Simulation summary

| compound | case | functional | remark | core-level O 1s binding-energy shift (relative to its element's mean in the defect-free film) [eV] |
|---|---|---|---|---|
| low-density amorphous InGaZnO<sub>4</sub> (5.24 g/cm³) | O atom (of a hydroxyl; neighbours Ga at 1.89 Å (which has 4 O), Zn at 2.02 Å (4 O); H at 0.973 Å; 0.97 Å from the defect) at interstitial H (charge +1; as a hydroxyl; nearest metals Ga at 2.4 Å, Zn at 2.5 Å, Ga at 2.7 Å, Ga at 3.4 Å and Zn at 3.5 Å) | LAK ΔSCF on r2SCAN geometries | a learned potential made the glass; without the cell's charged background, about 0.2 eV higher per unit of positive charge | 1.46 |